Simulation summary

formula, system, functional, remark, result
oxygen vacancy with incorporated nitrogen near the interface between amorphous Al2O3 and the amorphous In3GaZn2O8 beneath it, "depth in a-In3GaZn2O8 = 2.6 Å, relative to interface 1", HISS, one site in one model; shallow levels aren't counted; the defect moves or rebonds away from this site; includes a wider rearrangement of the stack; a more oxidized form may be more stable, lowest-formation-energy charge state with the Fermi level at the valence band edge of amorphous In3GaZn2O8 5 e
gallium substituting for hafnium near the interface of amorphous HfO2 on amorphous In3GaZn2O8, "a-HfO2 side, 1.9 Å from interface 1, site with 8 O nearest neighbors", TASK, one site in one model; shallow levels aren't counted; includes a wider rearrangement of the stack, lowest-formation-energy charge state with the Fermi level at the valence band edge of amorphous In3GaZn2O8 1 e; stable charge state at the CBM of amorphous In3GaZn2O8 -1 e